With TASK on r2SCAN+rVV10 geometries, we obtain for a short-circuited W(110)/Hf₀.₅Zr₀.₅O₂(001)/W(110) capacitor with a polar Pca2_1 film (8 cation planes thick, ordered alloy, bcc W strained to fit the film, abrupt single-domain model, polarization counted from cubic fluorite, with 1 O removed for each outermost cation at its top interface, polarized away from the top interface) (remark: not checked against measurements) an out-of-plane electric field in the film (negative when opposite to the polarization) of 3.9 MV/cm.
With PBEsol on r2SCAN+rVV10 geometries, we obtain for a shorted capacitor of polar (Pca21) Hf0.5Zr0.5O2 (001) between Mo(110) electrodes (8 cation planes thick, ordered alloy, bcc Mo strained to fit the film, abrupt single-domain model, polarization counted from cubic fluorite, with Zr in place of all the outermost cations at its top interface, polarized toward the top interface) (remark: not checked against measurements) an out-of-plane electric field in the film (negative when opposite to the polarization) of 2.9 MV/cm.